Formula; Symmetry; Method; Result
orthorhombic Ni3RuSi2; Pmc2_1, orthorhombic; r²SCAN; "ρ_calc 8.07 g/cm³; energy relative to competing phases -10 meV atom⁻¹; cohesive energy per atom 5.47 eV atom⁻¹; total density of states (TDOS) at EF 0.35 per eV per atom"
tetragonal ordered CuIn0.5Ga0.5S2; I-42m, tetragonal; HSE; calculated bandgap 1.43 eV